[DD-PBE0 on HSE06 geometries] wurtzite gallium(III) nitride in P6_3mc, Cd-for-Ga substitution adjacent to a Cd-for-Ga substitution, charge +1, spin 3/2, about C1 symmetry, nucleus: Ga with 4 N at 1.94 to 1.95 Å, 3.85 Å from the atom with the most spin, mean of 2 alike (remark: the isotropic part lacks core polarization): isotropic ⁶⁹Ga hyperfine coupling a = -27.8 MHz, axial ⁶⁹Ga hyperfine coupling b (A∥ = a + 2b) = 0.95 MHz
[r2SCAN on r2SCAN+rVV10 geometries] aminated m-HfO2(001) surface with bridging NH2 and bridging OH coverages of 3.8 and 3.8 nm⁻², respectively, Mo atom (in F5Mo; bonded to 5 F, and to O of the surface) of reacted MoF6 (split into F5Mo (on O) and F (on Hf)), at a coverage of 0.95/nm² (remark: the surface is metastable, as it has a lower form; other products may be lower; less sure, as electrons probably drifted into a level that the hole pulls down): Bader charge of Mo (with the core hole, counting its charge) = 2.78 e, adsorbate's gain of Bader electrons with the core hole (which overstates the charge transfer) = 0.70
[ωB97X-D3(BJ)] reactant complex of the gas-phase oxidative addition Ir(Me-amd)(CO)2 + SiH2Cl2 → Ir(Me-amd)(SiH2Cl)Cl(CO)2, singlet; Me-amd: N,N'-dimethylacetamidinate: entropy at 298 K and 1 bar relative to the separated reactants = -168.6 J/(mol K), total Hirshfeld charge on the first reactant's atoms = 0.08 e
[r2SCAN on HSE06 geometries] 4H-carborundum in P6_3mc, H at an interstitial site adjacent to a Ga-for-Si substitution, 4H polytype, charge -1, spin 1/2, on the quasi-cubic site of Si, about Cs symmetry, nucleus: Ga with 4 C at 1.99 to 2.01 Å, part of the defect, 2.42 Å from the atom with the most spin (remark: this charge is never the stable one; the isotropic part lacks core polarization; in a test radical the isotropic part was over 25% off the all-electron value): isotropic ⁶⁹Ga hyperfine coupling a = 76.7 MHz, axial ⁶⁹Ga hyperfine coupling b (A∥ = a + 2b) = 3.87 MHz